Calculated properties

ordered Ge0.25Si0.75O2 in Immm ((001) biaxial strain, ε = +0.75%) was studied in DFT (PBEsol), where its theoretical electronic band gap equals 3.7 eV.